Calculated properties

Calculations on the 10 O atoms (those within 4 Å of the defect) at an O vacancy (charge +2; the missing O was bonded to 2 Ga and 1 Zn; nearest metals Ga at 2.3 Å, Ga at 2.5 Å, Ga at 2.6 Å, Zn at 3.1 Å and Ga at 3.4 Å) in a-GaZnO (Ga:Zn = 2:1) with r2SCAN (remark: not checked against measurements; a learned potential made the glass; without the cell's charged background, about 0.2 eV higher per unit of positive charge) yield an initial-state contribution to the mean oxygen 1s binding-energy shift from the same atoms in the absence of the defect of 0.05 eV.
Calculations on the reaction Al(OiPr)2* + F* + iPrOH(g) → Al(OiPr)3* + HF(g) at a top Al atom (originally bonded to 3 F and 3 O) on fluorinated (0001)-oriented alpha-phase Al2O3, fluorine areal density 10.2×10¹⁴ cm⁻² (in a rebuilt form of the surface, 1.37 nm² cell) with ωB97M-V//r2SCAN+rVV10 (remark: not checked against measurements; the surface has many rebuilt forms, and lower ones may exist) yield a reaction energy of the ligand's uptake of -0.04 eV.